Calculated properties

We ran r2SCAN on Cu<sub>2</sub>ZnSnSe<sub>2</sub>Te<sub>2</sub> (Fmm2, no. 42) and found that its lattice constant a is 8.314 Å, its lattice constant b is 8.422 Å, its lattice constant c is 11.81 Å, its density is 5.817 g/cm³, its mean distance to the nearest neighbour is 2.498 Å and its mean distance from Zn to its 4 nearest neighbours is 2.571 Å. We ran r2SCAN on NbIrNi<sub>4</sub> (F-43m, no. 216) and found that its lattice constant a is 6.598 Å. When an Ir<sub>Hf</sub> center in HfS<sub>3</sub> (hafnium trisulfide) (P2<sub>1</sub>/m, no. 11) (25% Ir) is calculated with r2SCAN+D3(BJ), the lattice constant a is 5.112 Å, the lattice constant b is 3.558 Å, the lattice constant c is 9.124 Å, the mean distance from the doped site to its 8 nearest neighbours is 2.613 Å and the change in volume per atom is 0.744 %. When ordered In<sub>0.2</sub>Al<sub>0.8</sub>N (Imm2, no. 44) is calculated with r2SCAN, the lattice constant a is 3.163 Å, the lattice constant b is 15.95 Å and the lattice constant c is 4.481 Å. When AgLuTe<sub>2</sub> (P-3m1, no. 164) is calculated with HSE06, the lattice constant a is 4.312 Å, the lattice constant c is 7.031 Å, the density is 7.891 g/cm³, the mean distance to the nearest neighbour is 3.046 Å and the mean distance from Ag to its 6 nearest neighbours is 3.051 Å. Experimentally, AgLuTe2 (trigonal, CuScS2 type, P3m1) has a density of 8.06 g/cm³ (X-ray). We ran PBEsol on a Ta<sub>Mo</sub> center (site 1 of 2) in Mo<sub>2</sub>RhCo<sub>5</sub> (Amm2, no. 38) (1 in 8) and found that its lattice constant a is 4.091 Å, its lattice constant b is 5.159 Å, its lattice constant c is 8.837 Å, its mean distance from the doped site to its 12 nearest neighbours is 2.581 Å and its change in volume per atom is 0.487 %. When a S<sub>As</sub> center (site 4 of 5) in GaAl<sub>6</sub>P<sub>2</sub>As<sub>5</sub> (Imm2, no. 44) (1 in 10) is calculated with r2SCAN, the lattice constant a is 3.956 Å, the lattice constant b is 3.962 Å, the lattice constant c is 39.16 Å, the mean distance from the doped site to its 4 nearest neighbours is 2.441 Å and the change in volume per atom is -1.097 %. We ran r2SCAN on ScTe<sub>2</sub> (C2/m, no. 12) and found that its lattice constant a is 7.165 Å, its lattice constant b is 13.85 Å, its lattice constant c is 4.013 Å, its density is 6.026 g/cm³, its mean distance to the nearest neighbour is 2.910 Å and its mean distance from Sc to its 8 nearest neighbours is 3.074 Å. We ran HSE06 on ordered Cd<sub>0.2</sub>Zn<sub>0.8</sub>Te (Cm, no. 8) and found that its lattice constant a is 14.60 Å, its lattice constant b is 4.397 Å, its lattice constant c is 10.79 Å, its density is 5.567 g/cm³, its mean distance to the nearest neighbour is 2.677 Å and its β of the conventional cell is 119.4 °. We ran r2SCAN on Na<sub>2</sub>MnSiSe<sub>4</sub> (P-4, no. 81) and found that its lattice constant a is 6.686 Å and its lattice constant c is 9.480 Å. When a La<sub>Ba</sub> center (14-fold site) in Ba<sub>3</sub>Ga<sub>2</sub>Al<sub>3</sub> (P6<sub>3</sub>/mmc, no. 194) (1 in 12) is calculated with r2SCAN, the lattice constant a is 5.884 Å, the lattice constant c is 14.77 Å, the mean distance from the doped site to its 14 nearest neighbours is 3.538 Å and the change in volume per atom is -1.782 %. When BaPb<sub>2</sub>Ti<sub>3</sub>O<sub>9</sub> (Pm, no. 6) is calculated with r2SCAN, the lattice constant a is 5.743 Å, the lattice constant b is 3.919 Å and the lattice constant c is 8.894 Å. When a Cr<sub>Al</sub> center (4-fold site) in mullite-type Bi<sub>2</sub>Al<sub>4</sub>O<sub>9</sub> (1 in 8) is calculated with HSE06, the lattice constant a is 7.708 Å, the lattice constant b is 8.212 Å, the lattice constant c is 5.721 Å, the mean distance from the doped site to its 4 nearest neighbours is 1.869 Å and the change in volume per atom is 1.126 %. When NaMn<sub>3</sub>O<sub>6</sub> (C2/m, no. 12) is calculated with r2SCAN, the lattice constant a is 4.901 Å, the lattice constant b is 8.477 Å, the lattice constant c is 5.874 Å, the density is 4.020 g/cm³, the mean distance to the nearest neighbour is 1.960 Å and the β of the conventional cell is 106.1 °. When CaMgScIn (F-43m, no. 216) is calculated with r2SCAN, the lattice constant a is 7.397 Å. When a Li<sub>In</sub> center (4-fold site) in tetragonal indium monotelluride (I4/mcm, no. 140) (1 in 16) is calculated with r2SCAN, the lattice constant a is 8.399 Å, the lattice constant c is 7.227 Å, the mean distance from the doped site to its 4 nearest neighbours is 2.854 Å and the change in volume per atom is -4.089 %.